{"formula": "amorphous SiO2 with 4.1 OH per nm²", "case": "C atom (bonded to 2 H, O and C; one of 4 alike) of intact adsorbed Hf(OEt)4, coverage 0.34 per nm²", "xc": "r2SCAN on r2SCAN+rVV10 geometries", "remark": "one small patch, and a learned potential made the glass; the surface is metastable, as it has a lower form; at best metastable, as a reacted form is lower", "initial-state Bader charge of C (no core hole) [e]": 0.55, "Bader atomic charge q(C) in the core-hole final state, hole charge counted [e]": -0.50, "increase in the adsorbate's Bader electron population with the core hole (an overestimate of the charge transfer)": 0.05, "range (max − min) of C 1s shifts over like atoms in the initial-state approximation [eV]": 0.25}
{"formula": "the reaction Co(PF3)2* → Co(PF3)* + PF3* on Co/Si-terminated CoSi2(110)", "xc": "rev-vdW-DF2", "remark": "this method missed its lab check", "forward barrier E_a,fwd, referenced to the adsorbed reactant [eV]": 0.39}